zinc-blende SiGe (space group F-43m); optB86b-vdW; relative total energy (Imm2 phase taken as zero) 13.39 meV per atom
wurtzite tin carbide; r²SCAN (remark: doubtful: it includes the strain energy of another functional's geometry); relative total energy (Imm2 phase taken as zero) -350.1 meV per atom
magnesium metasilicate (space group No. 44), initial space group Cm; GGA-PBEsol; relative total energy (Imm2 phase taken as zero) 0.00 meV per atom
Mg2CdWTe6 (space group I4/m); LDA (remark: doubtful: it includes the strain energy of another functional's geometry); relative total energy (Imm2 phase taken as zero) 98.52 meV per atom
beta-silicon carbide; GGA-PBEsol; relative total energy (Imm2 phase taken as zero) -604.2 meV per atom
Pb2HfTiO6 (space group No. 99); r²SCAN (remark: doubtful: it includes the strain energy of another functional's geometry); relative total energy (Imm2 phase taken as zero) -9.54 meV per atom
B1 germanium carbide; vdW-DF-cx (remark: doubtful: it includes the strain energy of another functional's geometry); relative total energy (Imm2 phase taken as zero) 304.9 meV per atom